formula, case, functional, remark, ¹⁷O NMR quadrupolar coupling parameter C_Q [MHz]
amorphous InGaZnO4, "O atom (bonded to 1 In, 1 Ga and 2 Zn; 3.97 Å from the defect) at interstitial H (charge -1; as a hydroxyl; nearest metals Zn at 2.3 Å, Ga at 2.4 Å, Zn at 2.6 Å, Ga at 2.7 Å and Zn at 2.7 Å)", HSE06 on r2SCAN geometries, "such values missed their lab check; a learned potential made the glass; the structure isn't a minimum in HSE06; it may ionize in a larger cell; metals trap two of the electrons, and in HSE06 such forms are almost never as stable as charge +1; includes a lasting rearrangement of the glass; the sign means little, as η is near 1", -2.53